DFT results

A surface Ti atom (bonded to 2 N, and to 3 O of the adsorbate; 1.4 Å above the adsorbate-free surface's top heavy atom) beside reacted O3 (split into HO2 (with H from the slab, on Ti) and O (on Ti)) on TiN(111) slab capped by a complete layer of NH in place of the next N plane (at a coverage of 1.08/nm²) was studied in PBEsol ΔSCF on r²SCAN+rVV10 geometries (remark: its lab check passed, but had no case like this; an idealized termination; its calibration, in a metal, may not carry over; other products may be lower), where its Ti 2p3/2 BE (vs. E<sub>F</sub>, one-point calibration to experiment) equals 455.11 eV.